DFT (r2SCAN) run on tetragonal Fe5Ir3 (P4/mmm, tetragonal) finished: volume = 13.0 Å3/atom
r²SCAN+rVV10 with HSE06 band edges run on Fm-3m HfO2(111)/I4_1/amd YVO4(100) interface finished: band offset VBM(film) − VBM(substrate) = 0.447 eV, band offset CBM(film) − CBM(substrate) = 1.43 eV
r²SCAN+rVV10 with HSE06 band edges run on F-43m ZnSe(111)A/R-3m RbSmO2(10-14) interface (remark: 4f levels left out) finished: band offset VBM(film) − VBM(substrate) = 2.07 eV, band offset CBM(film) − CBM(substrate) = -0.473 eV
r²SCAN+rVV10 run on Pnma Cr3C2(001) on Fm-3m NbN(100) finished: work of separation = 3.20 J/m², shortest nearest-neighbour distance across the interface = 2.06 Å, contact potential difference = 1.65 eV